Computed values

compound, space group, case, method, remark, result
amorphous-phase Ga2O3, -, "O atom (bonded to 4 Ga; to 3 Ga without the defect; 3.26 Å from the defect) at interstitial H (charge -1; as a hydroxyl; nearest metals Ga at 2.5 Å, Ga at 2.5 Å, Ga at 2.8 Å, Ga at 2.9 Å and Ga at 3.1 Å)", LAK on r2SCAN geometries, such values missed their lab check; a learned potential made the glass; metals trap two of the electrons, C_Q(¹⁷O) 3.76 MHz
"aqueous conversion of [Ca(SO4)(H2O)7] (square antiprismatic, singlet, ligand bound by 1 sulfuryl O) to [Ca(SO4)(H2O)5] (pentagonal bipyramidal, singlet, ligand bound by 2 sulfuryl O)", -, "balanced by liquid water; ligand, in any protonation state: sulfate", r2SCAN-D4/SMD//B3LYP-D4 with no outer waters, not checked against measurements, ΔG°(25 °C) -7.9 kJ mol⁻¹
SiH3 adsorbed on Si-terminated NiSi2(111) precovered with 15.6 Ni per nm², -, in-plane cell area 1.15 nm², rev-vdW-DF2, -, smallest bond length between Si of the adsorbate and Ni of the surface 2.30 Å; minimum Si-Si bond length between adsorbate and surface 2.92 Å; smallest bond length between H of the adsorbate and Ni of the surface 1.72 Å; internal Si-H bond length of the adsorbate 1.60 Å
zinc blende aluminum arsenide, F-43m, "As vacancy complexed with H in an interstitial position, charge -1, Cs symmetry, atom: the defect's H, with 2 Al as neighbours", r2SCAN, -, "maximum eigenvalue of the atom's 3×3 on-site Hessian block (all other atoms frozen) 10.7 eV/Å²; on-site force constant along the intermediate principal axis (all other atoms fixed) 1.03 eV/Å²; self-force constant along the softest principal axis with the rest of the lattice frozen 0.90 eV/Å²; ΔZPE (H − D, harmonic approximation) 49 meV"
O vacancy with added NH near the interface of SiO2 on relaxed Si0.25Ge0.75(001), -, "in the amorphous SiO2, 0.0 Å away from interface 1", HISS, one site in one model; shallow levels aren't counted, charge state stable throughout the band gap of Si0.25Ge0.75 0.00 e
layer of adsorbed C2H5 on the Al/Cu-terminated (101) facet of θ-CuAl2, -, in-plane cell area 1.41 nm², rev-vdW-DF2, "the surface itself rearranges; may be far too high, as forms that rebuild the surface were set aside", electron work function at a surface coverage of 8.5 nm⁻² 4.05 eV; layer-averaged Bader charge of the adsorbates at a surface density of 8.5 nm⁻² -0.67 e
F⁻-induced Si–N bond scission in Si(NH2)2(OH)-NHSiH3 (a cluster representing silicon nitride) in water, -, "2 added explicit waters, c(etchant) = 1 mol/L, along the associative path", DLPNO-CCSD(T)/CBS//B3LYP-D4 plus ωB97M-V/SMD solvation, this method missed its lab check; the change with temperature is unreliable; ωB97M-V's Si-N barriers are far below those from measured etch rates, log10 of the Eyring rate constant per bond (s⁻¹) at 80 °C and 1 M etchant 1.7
rutile (titanium dioxide), -, "Ir dopant on a Ti site, charge +3, spin 1, about D2h symmetry, nucleus: Ti with 6 O at 1.84 to 2.10 Å, 3.08 Å from the atom with the most spin, mean of 2 alike", HSE06, hardly checked against measurements for such a metal; the ground state is unsure, principal titanium-47 hyperfine parameter closest to zero -3.52 MHz; intermediate-magnitude principal value of the ⁴⁷Ti hyperfine tensor -4.04 MHz; ⁴⁷Ti hyperfine matrix eigenvalue with the largest absolute value -6.92 MHz; core contribution to A_iso(⁴⁷Ti) -0.15 MHz